Simulation summary

BaAg2O2 (No. 141) | r2SCAN | mean on-site interatomic force constant (IFC) for Ag 139 N/m | mean on-site interatomic force constant (IFC) for Ba 77 N/m | mean on-site interatomic force constant (IFC) for O 128 N/m
FeSeS (No. 31), T/K = 600 | r2SCAN | percentage ratio of third-order to harmonic forces under classical thermal sampling 14 | four-phonon percentage of the total scattering rate of heat-carrying phonons 7 | 100 × κC/(κP + κC) 1
Sr3Ga2O6 (No. 139), conduction-band electrons | r2SCAN+SOC | Seebeck coefficient S at T = 300 K and doping concentration 1e+18 cm⁻³ -386 μV/K | Seebeck coefficient S at T = 300 K and doping concentration 1e+19 cm⁻³ -198 μV/K | Seebeck coefficient S at T = 300 K and doping concentration 1e+20 cm⁻³ -67 μV/K
BiCrSnO6 (No. 102), T/K = 300 | r2SCAN+U | lattice thermal conductivity along the a axis 20 W m⁻¹ K⁻¹ | lattice thermal conductivity κl in the b direction 20 W m⁻¹ K⁻¹ | lattice thermal conductivity along [001] 22 W m⁻¹ K⁻¹